First-principles data

With rVV10, we obtain for hexagonal WMo2Se2Te4 (space group P-6m2) (-4.5% biaxial strain in the (0001) plane) a computed energy band gap of 0.32 eV.

With MACE-MPA-0 (machine-learned potential), we obtain for tetragonal Pt5AgP (space group P4/mmm) a cell volume per atom of 15.7 Å³ per atom.

With r²SCAN, we obtain for trigonal Mg2YAs2 (space group P-3m1) a ΔH_f of -1.04 eV per atom.

Calculations on trigonal Ga5AlP4As2 (space group P3m1) with PET-MAD-S 1.6 (machine-learned potential) yield a ΔH_f of -0.36 eV per atom.

Calculations on MgHg2Zn2S5 (space group R3m) with vdW-DF yield a ΔH_f of -0.85 eV per atom.

With GGA-PBEsol, we obtain for hexagonal SnAs (space group P6_3/mmc) (remark: doubtful) an average band velocity magnitude at E_F of 9.109 10⁵ m/s.

With DFT-LDA, we obtain for tetragonal Cd2HgS2Te (space group I-4m2) a ΔH_f of -0.42 eV per atom.

With PET-MAD-S 1.6 (machine-learned potential), we obtain for SnGeSe4 (space group P-42c) an elastic modulus C44 of 20.66 GPa, a Voigt-Reuss-Hill Poisson ratio ν_VRH of 0.293, a longitudinal sound velocity v_l (polycrystalline) of 2.868 km/s, an isotropic aggregate V_S of 1.551 km/s and a Debye characteristic temperature from elastic data of 167.2 K.